According to DFT (r2SCAN), orthorhombic BaGaF5 [P2_12_12_1] has a modulus of rigidity (G) of 26 GPa and an elastic modulus of 66 GPa.
As measured, GaAsO4 (P3121) has a formation enthalpy of -240.6 kcal/mol, or -1.739 eV/atom (298 K). At the DFT (r2SCAN) level, orthorhombic GaAsO4 [C222_1] shows a formation energy from the elements of -1.64 eV atom⁻¹.
According to DFT (r2SCAN), tetragonal CaYMn4Ge4 [P4/mmm] has an average volume per atom of 18.5 A^3/atom.
According to DFT (r2SCAN), orthorhombic TiSn2 [Fddd] has a formation energy from the elements of -0.21 eV atom⁻¹.